{"formula": "bare, unpassivated (101) surface of the anatase polymorph of TiO₂", "case": "surface Ti atom (bonded to 5 O, and to N of the adsorbate; 0.6 Å below the adsorbate-free surface's top heavy atom; one of 3 alike) beside the adsorbed product of the step Ta(NMe2)5 → Ta(NMe2)4* + NMe2*, surface coverage 0.86 nm⁻²", "xc": "r2SCAN+rVV10", "remark": "the product may have lower forms", "minimum Ti–O bond length [Å]": 1.86, "d_max(Ti–O) [Å]": 1.97, "Ti–N(ads) bond length [Å]": 2.45}